Calculations on a substitutional Ir impurity at the In site (IrIn) in cubic In2O3 (In sublattice position coordinated by 6 O atoms, mean separation 2.18 Å, total spin magnetization 1 μB (charge state +1), 0 μB (charge state 0)) with DD-r2SCAN (remark: such values missed their lab check) yield a vertical luminescence energy for conduction-band electron capture, initial defect charge +1 of 0.16 eV and a vertical optical transition energy for electron ionization at q = 0 of 1.66 eV.